With HSE06 ΔSCF on r2SCAN geometries, we obtain for a Zn atom (with a share of the trapped electrons; neighbours O at 1.89 and 1.99 Å; nearest metal Zn at 2.41 Å; 4.13 Å from the defect) at interstitial H (charge -1; as a hydroxyl; nearest metals Ga at 2.4 Å, Ga at 2.6 Å, Zn at 2.6 Å, Zn at 2.8 Å and Zn at 3.0 Å) in amorphous Ga-Zn oxide (Ga:Zn = 1:2) (remark: not checked against measurements; a learned potential made the glass; metals trap two of the electrons, and in HSE06 such forms are almost never as stable as charge +1; without the cell's charged background, about 0.2 eV higher per unit of positive charge) a zinc 2p core-level binding energy minus its mean value in the film without defects of 0.22 eV. With HSE06 ΔSCF on r2SCAN geometries, we obtain for the nearest metal to an H on metal at an O vacancy holding one H (charge +1) in amorphous indium-zinc oxide (1:5 In:Zn) (remark: not checked against measurements; a learned potential made the glass; without the cell's charged background, about 0.2 eV higher per unit of positive charge; some sites include a lasting rearrangement of the glass) a mean Zn 2p core-level binding-energy shift over 18 Zn sites (relative to the Zn mean in the defect-free film) of 0.31 eV, a minimum Zn 2p core-level binding-energy shift over 18 Zn sites (relative to the Zn mean in the defect-free film) of -0.08 eV and a Zn 2p core-level shift (CLS) from the mean Zn 2p BE of the defect-free film, maximum across the 18 sites that are Zn of 0.72 eV. With HSE06 ΔSCF on r2SCAN geometries, we obtain for a Zn atom (with a share of the trapped electrons; neighbours O at 1.92, 1.95 and 2.33 Å; nearest metal In at 2.51 Å; 2.68 Å from the defect) at interstitial H (charge -1; as a hydroxyl; nearest metals Zn at 2.5 Å, Zn at 2.6 Å, Zn at 2.7 Å, Zn at 2.7 Å and In at 2.9 Å) in amorphous indium-zinc oxide (1:3 In:Zn) (remark: not checked against measurements; a learned potential made the glass; it may ionize in a larger cell; metals trap two of the electrons, and in HSE06 such forms are almost never as stable as charge +1; includes a lasting rearrangement of the glass; without the cell's charged background, about 0.2 eV higher per unit of positive charge) a zinc 2p core-level binding energy minus its mean value in the film without defects of 0.20 eV. With LAK ΔSCF on r2SCAN geometries, we obtain for a Zn atom (neighbours O at 1.95, 1.98 and 1.99 Å; H at 1.74 Å; nearest metal Zn at 2.75 Å; 1.74 Å from the defect) at an O vacancy holding one H (charge +1; as H on metal; the missing O was bonded to 3 In and 1 Zn; nearest metals Zn at 2.0 Å, In at 2.3 Å, In at 2.4 Å, In at 2.8 Å and In at 2.8 Å) in amorphous In-Ga-Zn oxide (In:Ga:Zn = 5:1:6) (remark: not checked against measurements; a learned potential made the glass; without the cell's charged background, about 0.2 eV higher per unit of positive charge) a zinc 2p core-level binding energy minus its mean value in the film without defects of 0.45 eV.